Crystal & Symmetry & Method & Formation energy [eV/atom] \\
\hline
Sn2NaI3Br2 & Cmcm & DFT (r2SCAN) & -0.86 \\